First-principles data

According to r2SCAN+rVV10, CdCl4Ni [C2/m] has a max. atomic spin moment ms of 1.622 μB.
At the revPBE level, CdMnS2 [R3m] shows a max. atomic spin moment ms of 4.554 μB.
According to GGA-PBEsol, neutral v_Al (site 1 of 2) in ordered Ga0.6Al0.4As [P1] (cell size N_atoms = 30) has a max. atomic spin moment ms of 0.106 μB.
According to HSEsol, AlAsFe6N2 [I-42m] has a max. atomic spin moment ms of 2.556 μB.
At the GGA-PBE level, As substituting for Te (site 2 of 4) in a sheet of BiSbSeTe2 (1 in 8) shows a max. atomic spin moment ms of 0.105 μB.
At the HSE level, FeIn2MnO6 [P-6m2] (remark: not the ground state) shows a max. atomic spin moment ms of 3.962 μB.
At the r2SCAN+rVV10 level, an ultrathin sheet of orthorhombic CrI2 (1L) shows a max. atomic spin moment ms of 3.836 μB.
According to HSE03, SeV [P63/mmc] (remark: not the ground state) has a max. atomic spin moment ms of 2.597 μB.